DFT results

## Pm-3m ScAl3(100) on P42/mnm FeGa3(001)
r2SCAN+rVV10 results
remark: this method failed a lab check: work of separation
work of separation: 2.13 J/m²